Task: estimate the DFT (r2SCAN) result for an O atom (bonded to 1 In and 3 Zn; 3.28 Å from the defect) at an O vacancy (charge +2; the missing O was bonded to 1 In and 3 Zn; nearest metals Zn at 2.0 Å, Zn at 2.1 Å, In at 2.3 Å, Zn at 2.6 Å and In at 3.2 Å) in glassy InGaZnO4 (remark: not checked against measurements; a learned potential made the glass; without the cell's charged background, about 0.2 eV higher per unit of positive charge; with the core hole its sign may differ).
Answer: O 1s BE shift (initial state only) vs. mean O BE of the defect-free film 0.38 eV and change in the atom's initial-state O 1s binding energy on introducing the defect 0.34 eV